With vdW-DF-cx, we obtain for tetragonal AlTa (P4/mmm) a density of states within about 0.2 eV of the Fermi energy of 0.377 states/eV per atom and an avg. Fermi velocity vF of 5.692 10⁵ m/s.
With DFT (PBE), we obtain for hexagonal ordered Pt₂Ge₀.₅Si₀.₅ (P6̄m2) a density of states within about 0.2 eV of the Fermi energy of 0.447 states/eV per atom.
With WC, we obtain for cubic GaMo (P2₁3) a density of states within about 0.2 eV of the Fermi energy of 0.722 states/eV per atom.
Calculations on rhombohedral In₂Ni₃ (R3̄m) (+1.2% shear, axes [112̄0] and [11̄00]) with DFT (PBE) yield a density of states within about 0.2 eV of the Fermi energy of 0.506 states/eV per atom, a strain energy of 0.351 meV/atom and a tangential stress of 0.602 GPa.
With r2SCAN meta-GGA, we obtain for orthorhombic Ga₂ScTa (Pmm2) a density of states within about 0.2 eV of the Fermi energy of 0.631 states/eV per atom and an avg. Fermi velocity vF of 3.404 10⁵ m/s.
Calculations on tetragonal PdTi₂Zn (P4/mmm) with rSCAN yield a density of states within about 0.2 eV of the Fermi energy of 1.005 states/eV per atom and an avg. Fermi velocity vF of 2.796 10⁵ m/s.
Calculations on rhombohedral AsBGaSb (R3m) (pressure: 1 GPa) with DFT (PBEsol) yield a density of states within about 0.2 eV of the Fermi energy of 0.342 states/eV per atom.
With vdW-DF-cx, we obtain for hexagonal CoFe₆Mo (P6̄m2) a density of states within about 0.2 eV of the Fermi energy of 1.176 states/eV per atom.
With WC+SOC, we obtain for Ga-III (I4/mmm) a density of states within about 0.2 eV of the Fermi energy of 0.371 states/eV per atom and an avg. Fermi velocity vF of 16.42 10⁵ m/s.
Calculations on tetragonal Cu₃Ni (P4/mmm) with DFT (PBEsol) yield a density of states within about 0.2 eV of the Fermi energy of 0.562 states/eV per atom and an avg. Fermi velocity vF of 4.987 10⁵ m/s.
With DFT (PBE), we obtain for monoclinic C₄NbTaW₂ (P2/m) a density of states within about 0.2 eV of the Fermi energy of 0.411 states/eV per atom.
Calculations on hexagonal AlBSbTi₆ (P6̄) with DFT (PBEsol) yield a density of states within about 0.2 eV of the Fermi energy of 0.643 states/eV per atom.
Calculations on tetragonal CaHg₂Sb₂ (I4/mmm) (pressure: 2 GPa) with DFT (PBEsol) yield a density of states within about 0.2 eV of the Fermi energy of 0.484 states/eV per atom.
Calculations on hexagonal NaSb (P6₃/mmc) (starting from the wurtzite structure) with DFT (PBEsol) yield a density of states within about 0.2 eV of the Fermi energy of 0.700 states/eV per atom and a structural energy difference relative to the P21/c form of 686.9 meV/atom.
Calculations on L11 PdPt (R-3m) (+3% shear strain between [11-20] and [0001]) with DFT-LDA yield a density of states within about 0.2 eV of the Fermi energy of 1.775 states/eV per atom, an avg. Fermi velocity vF of 3.606 10⁵ m/s, a strain energy of 2.263 meV/atom and a tangential stress of 1.707 GPa.
Calculations on orthorhombic HgSeSnTe (Pmm2) with DFT (PBEsol) yield a density of states within about 0.2 eV of the Fermi energy of 0.224 states/eV per atom and an avg. Fermi velocity vF of 6.927 10⁵ m/s.
With r2SCAN meta-GGA, we obtain for orthorhombic GeIn₂S₂Te₂ (Imm2) a density of states within about 0.2 eV of the Fermi energy of 0.242 states/eV per atom.
Calculations on tetragonal AuGaO₂ (P4/mmm) (lattice parameters set to AuInO₂ values) with PBE+D3(BJ) yield a density of states within about 0.2 eV of the Fermi energy of 0.432 states/eV per atom and an avg. Fermi velocity vF of 2.578 10⁵ m/s.
With LDA (VWN), we obtain for trigonal AsCdClHg (P3m1) a density of states within about 0.2 eV of the Fermi energy of 0.162 states/eV per atom and an avg. Fermi velocity vF of 3.699 10⁵ m/s.
Calculations on orthorhombic ordered Sn₀.₁Ge₀.₉ (Imm2) with PBE+D3 (remark: doubtful) yield a density of states within about 0.2 eV of the Fermi energy of 0.039 states/eV per atom.
With DFT (PBEsol), we obtain for orthorhombic GePdPtSi (Pmc2₁) a density of states within about 0.2 eV of the Fermi energy of 0.244 states/eV per atom.
Calculations on orthorhombic MoN₄Nb₃ (Pmm2) (+3% [010] uniaxial strain) with r2SCAN meta-GGA yield a density of states within about 0.2 eV of the Fermi energy of 0.289 states/eV per atom, a strain energy of 20.46 meV/atom and a uniaxial stress (tension positive) of 20.27 GPa.
Calculations on B2 CoGa (Pm-3m) with PW91 yield a density of states within about 0.2 eV of the Fermi energy of 0.628 states/eV per atom and an avg. Fermi velocity vF of 2.520 10⁵ m/s.
With DFT (PBEsol), we obtain for CuInSe2 (R3m) (+1% uniaxial strain along [11-20]) a density of states within about 0.2 eV of the Fermi energy of 0.128 states/eV per atom, a strain energy of 0.412 meV/atom and a uniaxial stress (tension positive) of 0.565 GPa.